Q: What does r2SCAN+SOC give for C36H26S4 [P-1]?
A: The valence spin splitting is 0.00 meV, the valence spin splitting coefficient α is 0.00 eV Å, the conduction spin splitting is 0.00 meV and the conduction spin splitting coefficient α is 0.00 eV Å.

Task: estimate the r2SCAN+SOC result for KLaCdO3 [P2_1/m].
Answer: valence spin splitting 0.00 meV, valence spin splitting coefficient α 0.00 eV Å, conduction spin splitting 0.00 meV and conduction spin splitting coefficient α 0.00 eV Å

Task: estimate the r2SCAN+SOC result for Tl2Pb2US6 [C2/m].
Answer: valence spin splitting 0.00 meV, valence spin splitting coefficient α 0.00 eV Å, conduction spin splitting 0.00 meV and conduction spin splitting coefficient α 0.00 eV Å

Q: What does r2SCAN+SOC give for Ba3(SH)4S [P-3m1]?
A: The valence spin splitting is 0.00 meV, the valence spin splitting coefficient α is 0.00 eV Å, the conduction spin splitting is 0.00 meV and the conduction spin splitting coefficient α is 0.00 eV Å.

Q: What does r2SCAN+SOC give for CsHgSbTe3 [Cmc2_1]?
A: The valence spin splitting is 3 meV, the conduction spin splitting is 11 meV and the conduction spin splitting coefficient α is 0.28 eV Å.

Task: estimate the r2SCAN+SOC result for C2H2Cu3I2N3 [P2/c].
Answer: valence spin splitting 0.00 meV, valence spin splitting coefficient α 0.00 eV Å, conduction spin splitting 0.00 meV and conduction spin splitting coefficient α 0.00 eV Å

Task: estimate the r2SCAN+SOC result for SrLaCuTeS2 [Cmcm].
Answer: valence spin splitting 0.00 meV, valence spin splitting coefficient α 0.00 eV Å, conduction spin splitting 0.00 meV and conduction spin splitting coefficient α 0.00 eV Å

Task: estimate the r2SCAN+SOC result for NaBi3O2(PO4)2 [P1].
Answer: valence spin splitting 8 meV, conduction spin splitting 170 meV and conduction spin splitting coefficient α 0.86 eV Å

Q: What does r2SCAN+SOC give for FrAsS3 [Immm]?
A: The valence spin splitting is 0.00 meV, the valence spin splitting coefficient α is 0.00 eV Å, the conduction spin splitting is 0.00 meV and the conduction spin splitting coefficient α is 0.00 eV Å.

Q: What does r2SCAN+SOC give for C3H10N2O2 [Pna2_1]?
A: The valence spin splitting is 0.00 meV and the conduction spin splitting is 0.00 meV.

Task: estimate the r2SCAN+SOC result for RbAgCl2 [Cmcm].
Answer: valence spin splitting 0.00 meV, valence spin splitting coefficient α 0.00 eV Å, conduction spin splitting 0.00 meV and conduction spin splitting coefficient α 0.00 eV Å

Q: What does r2SCAN+SOC give for K3Ir(CN)6 [Pbcn]?
A: The valence spin splitting is 0.00 meV, the valence spin splitting coefficient α is 0.00 eV Å, the conduction spin splitting is 0.00 meV and the conduction spin splitting coefficient α is 0.00 eV Å.

Task: estimate the r2SCAN+SOC result for K4NaH5 [R-3m].
Answer: valence spin splitting 0.00 meV, valence spin splitting coefficient α 0.00 eV Å, conduction spin splitting 0.00 meV and conduction spin splitting coefficient α 0.00 eV Å

Task: estimate the r2SCAN+SOC result for NbCl4F [P-1].
Answer: valence spin splitting 0.00 meV, valence spin splitting coefficient α 0.00 eV Å, conduction spin splitting 0.00 meV and conduction spin splitting coefficient α 0.00 eV Å

Task: estimate the r2SCAN+SOC result for CsSiHTeSe [Cm].
Answer: valence spin splitting 12 meV, valence spin splitting coefficient α 0.28 eV Å and conduction spin splitting 12 meV

Q: What does r2SCAN+SOC give for FrKS [P4/nmm]?
A: The valence spin splitting is 0.00 meV, the valence spin splitting coefficient α is 0.00 eV Å, the conduction spin splitting is 0.00 meV and the conduction spin splitting coefficient α is 0.00 eV Å.